Computed values

ordered In₀.₅Ga₀.₅B₂N₃ (#8)
functional: HSE06 hybrid DFT
computed smallest direct gap: 1.933 eV

AgF₄Sb (#123)
functional: r2SCAN meta-GGA
density: 5.787 g/cm³
mean distance to the nearest neighbour: 2.362 Å
lattice constant a: 3.875 Å
lattice constant c: 5.839 Å
mean distance from the Sb site to its 8 nearest neighbours: 2.329 Å

cubic titanium disulphide (#227)
functional: DFT-LDA
formation energy: -1.45 eV per atom
expt.: TiS2 (hexagonal, P-3m1): formation enthalpy -407.1 kJ/mol (298 K)

ordered Sn₀.₆Ge₀.₄ (#44)
functional: HSE06 hybrid DFT
density of states within about 0.2 eV of the Fermi level: 0.033 states/eV per atom